BaSrNiF6 in P3m1, no. 156 by HSE06 => bulk modulus 77 GPa